(010)-oriented monoclinic Ti3Cu2Al4 surface (C2/m, no. 12), 4.2 Å film by r²SCAN => E_vac − EF 4.51 eV
(100)-oriented tetragonal MgCd4O5 surface (I-4, no. 82), 3.9 Å film by r²SCAN => ionization potential 5.95 eV
(100)-oriented zircon-type HoVO4 surface, 3.6 Å film by rev-vdW-DF2+U => highest spin magnetic moment among all atomic sites 3.940 μ_B
InGaSSe, Mg substituting for Ga in a sheet, 1 in 9 by SOGGA => EA 5.22 eV